When a substitutional Be impurity at the Al site in α-Al$_{2}$O$_{3}$ (charge 0, spin 1/2, about C1 symmetry, nucleus: O with 4 Al at 1.87 to 2.03 Å, 2.46 Å from the atom with the most spin) is calculated with r2SCAN on HSE06 geometries (remark: in a test radical the isotropic part was over 25% off the all-electron value), the isotropic ¹⁷O HFCC is -25.9 MHz and the A$_{dip}$(¹⁷O) (A∥ = A$_{iso}$ + 2A_dip) is -26.0 MHz.
We ran DD-PBE0 on HSE06 geometries on a substitutional Co impurity at the Hf site in HfZrO$_{4}$ in Pc, No. 7 (polar orthorhombic phase, Hf and Zr in alternate (001) planes, charge 0, spin 5/2, about C1 symmetry, nucleus: O with 1 Co at 2.05 Å, 2 Zr at 2.13 to 2.25 Å and 1 Hf at 2.26 Å, 2.05 Å from the atom with the most spin) (remark: a lower, rearranged state exists) and found that its isotropic ¹⁷O HFCC is -10.6 MHz, its A$_{dip}$(¹⁷O) (A∥ = A$_{iso}$ + 2A_dip) is -4.14 MHz, its ¹⁷O quadrupole coupling constant is -2.07 MHz and its N↑ − N↓ in the atom's Voronoi cell is 0.146 electrons.
When a complex of a substitutional Sc impurity at the Hf site and a substitutional Zr impurity at the Hf site in HfO$_{2}$ in Pca2$_{1}$, No. 29 (charge 0, spin 1/2, about C1 symmetry, nucleus: O with 3 Hf at 2.02 to 2.21 Å, 2.59 Å from the atom with the most spin) is calculated with hybrid DFT (HSE06) (remark: the electron may be partly the host's own), the isotropic ¹⁷O HFCC is -12.9 MHz, the A$_{dip}$(¹⁷O) (A∥ = A$_{iso}$ + 2A_dip) is -13.4 MHz, the ¹⁷O quadrupole coupling constant is 2.06 MHz, the η$_{Q}$ is 0.66, the N↑ − N↓ in the atom's Voronoi cell is 0.076 electrons and the s-orbital spin population in the atom's PAW sphere is 0.002 electrons.
We ran PBEsol on HSE06 geometries on Al on Zr's site next to Si on Zr's site in monoclinic ZrO2 in P21/c (charge 0, spin 1/2, about C1 symmetry, nucleus: O with 1 Si at 1.64 Å, 1 Al at 2.00 Å and 1 Zr at 2.23 Å, 4.25 Å from the atom with the most spin) (remark: a lower, rearranged state exists) and found that its isotropic ¹⁷O HFCC is -3.05 MHz, its A$_{dip}$(¹⁷O) (A∥ = A$_{iso}$ + 2A_dip) is -5.99 MHz, its ¹⁷O quadrupole coupling constant is 2.65 MHz and its N↑ − N↓ in the atom's Voronoi cell is 0.036 electrons.
We ran PBEsol on HSE06 geometries on C on O's site next to interstitial Li in α-quartz SiO2 in P3221 (charge 0, spin 1/2, about C1 symmetry, nucleus: O with 2 Si at 1.60 Å, 2.79 Å from the atom with the most spin) and found that its isotropic ¹⁷O HFCC is -2.51 MHz, its A$_{dip}$(¹⁷O) (A∥ = A$_{iso}$ + 2A_dip) is -3.96 MHz, its ¹⁷O quadrupole coupling constant is -5.36 MHz and its N↑ − N↓ in the atom's Voronoi cell is 0.023 electrons.
When Co on Hf's site in HfSiO4 in I41/amd (charge -3, spin 1, about C2v symmetry, nucleus: O with 1 Si at 1.63 Å and 2 Hf at 2.05 to 2.38 Å, 4.57 Å from the atom with the most spin, mean of 2 alike) is calculated with DD-PBE0 on HSE06 geometries, the isotropic ¹⁷O HFCC is -1.29 MHz, the A$_{dip}$(¹⁷O) (A∥ = A$_{iso}$ + 2A_dip) is -0.20 MHz, the ¹⁷O quadrupole coupling constant is -2.92 MHz and the N↑ − N↓ in the atom's Voronoi cell is 0.001 electrons.